Calculated properties

With HISS, we obtain for an O vacancy near the interface of a SiO2 layer on the polar faces of GaN (1.1 Å into the amorphous SiO2 from interface 2, the N face, (000-1), of GaN against SiO2, total charge 0, reaction: Si-Si + H2 → Si-H + H-Si) (remark: one path at one site in one model; not checked against measurements) a relative energy of the initial state (zero: separated neutral site and H2 gas molecule) of 0.01 eV, a ΔETS vs. neutral site + H2(g) of 2.68 eV and an EFS relative to neutral site + H2(g) of 0.59 eV. Calculations on Si on Hf's site next to Si on Hf's site in HfSiO4 [I41/amd] (charge -1, spin 1/2, about C1 symmetry, nucleus: Si with 4 O at 1.60 to 1.68 Å, part of the defect, 2.89 Å from the atom with the most spin) with DD-PBE0 on HSE06 geometries (remark: this charge is never the stable one; the isotropic part lacks core polarization) yield a Fermi-contact hyperfine coupling a for silicon-29 of 7.50 MHz and a b(²⁹Si) (A∥ = a + 2b) of -1.79 MHz.